Computed values

low-density amorphous InGaZnO4 (5.24 g/cm³), In atom (neighbours O at 2.05, 2.05, 2.10 and 2.10 Å; nearest metal Zn at 3.24 Å; 3.48 Å from the defect) at interstitial H (charge 0; as H on metal; nearest metals In at 2.3 Å, Ga at 3.1 Å, In at 3.1 Å, Zn at 3.2 Å and In at 3.2 Å) by LAK on r2SCAN geometries (remark: a learned potential made the glass; this form is never the stable one in HSE06) → net s spin on the atom (in its PAW sphere) -0.001 electrons, net p spin on the atom (in its PAW sphere) -0.001 electrons, net d spin on the atom (in its PAW sphere) 0.000 electrons
a free-standing (111) film of 8 cation layers cut from polar orthorhombic (Pca21) HfO2, polar axis c, with 4 H2O taken up on each face per 45 Å² cell by r2SCAN+rVV10 (remark: not checked against measurements; some molecules are loosely bound and turn easily; sensitive to the arrangement of H; the k-mesh can miss a band edge) → ionisation energy (polarization's positive face) 2.86 eV, ionisation energy (polarization's negative face) 6.04 eV, electron affinity (polarization's positive face) 0.93 eV, electron affinity (polarization's negative face) 4.11 eV, theoretical band gap (counting any surface states) 1.9 eV
amorphous SiO2 with 1.4 free OH per nm², reaction Si* + Htfac(g) → Si(tfac)* + H* (on O) (tfac = trifluoroacetylacetonate) at a top Si atom (originally bonded to 4 O), 1.45 nm² surface cell by rev-vdW-DF2//r2SCAN+rVV10 (remark: not checked against measurements; one patch of a glass that a learned potential made; the site is in a strained three-membered ring; the surface is metastable, as it has a lower form) → reaction energy of the ligand's uptake -1.20 eV
ZnO, oxygen vacancy adjacent to silver replacing zinc, charge state +1 by DFT (r2SCAN) → Bader charge of Zn (mean over 2 atoms 2.6 Å from the defect's centre) 1.18 e, Bader charge of Zn (one atom 2.7 Å from the defect's centre) 1.19 e, Bader charge of O (mean over 3 atoms 2.7 Å from the defect's centre) -1.23 e, Bader charge of Zn (one atom 3.1 Å from the defect's centre) 1.27 e, Bader charge of O (one atom 3.1 Å from the defect's centre) -1.25 e, Bader charge of O (mean over 3 atoms 3.3 Å from the defect's centre) -1.25 e